Simulation summary

crystal	method	remark	interfacial work of separation [J m⁻²]
Fm-3m CoSi2 (111) on top of R-3m MgAl2Se4 (0001), coincidence cell 2	r2SCAN+rVV10	this method failed a lab check: work of separation	0.274